Q: What does PBEsol give for Sr<sub>5</sub>Ca<sub>2</sub>(1 0 0) (C2/c, No. 15) (slab thickness = 9.1 Å)?
A: The calculated energy band gap is 0.00 eV.

Task: estimate the HSE06 result for Rb<sub>2</sub>Pt<sub>4</sub>Se<sub>3</sub>S<sub>3</sub> (P1, No. 1).
Answer: calculated energy band gap 1.86 eV

Q: What does HSE06 give for the (0001) surface of NbRu3 (P63/mmc) (8.7 Å film)?
A: The calculated energy band gap is 0.00 eV.
In the lab, bulk NbRu3 (phase not stated) shows a band gap of 0 eV (a metal, no gap).

Q: What does PBEsol give for Mn<sub>3</sub>Cr<sub>5</sub>Fe<sub>3</sub>Si<sub>5</sub> (R3m, No. 160) (remark: doubtful)?
A: The calculated energy band gap is 0.00 eV.

Q: What does r2SCAN+rVV10+SOC give for Ta<sub>4</sub>Rh<sub>5</sub>In (P4/mmm, No. 123)?
A: The calculated energy band gap is 0.00 eV.

Task: estimate the HSE06 result for Ta<sub>2</sub>WMo<sub>6</sub>(0 0 1) (C2/m, No. 12) (slab thickness = 9.8 Å).
Answer: calculated energy band gap 0.00 eV

Q: What does TASK give for ZnGa<sub>2</sub>S<sub>2</sub>Te<sub>2</sub> (P1, No. 1)?
A: The calculated energy band gap is 2.40 eV.

Q: What does HSE06 give for PtAgO<sub>2</sub>(1 1 0) (C2/m, No. 12) (slab thickness = 8.8 Å)?
A: The calculated energy band gap is 0.58 eV.

Q: What does HSE06@PBE give for Li<sub>2</sub>AgI<sub>3</sub> (Cmc2<sub>1</sub>, No. 36)?
A: The calculated energy band gap is 4.19 eV.

Task: estimate the mBEEF result for HfCoAl<sub>2</sub>(0 0 1) (Cmcm, No. 63) (slab thickness = 6.6 Å).
Answer: calculated energy band gap 0.00 eV

Q: What does HSE06 give for Ni<sub>6</sub>In<sub>2</sub>C(1 1 1) (Fm-3m, No. 225) (slab thickness = 8.6 Å)?
A: The calculated energy band gap is 0.00 eV.

Q: What does vdW-DF-cx give for La<sub>4</sub>Ga<sub>3</sub>Al (Pmm2, No. 25)?
A: The calculated energy band gap is 0.00 eV.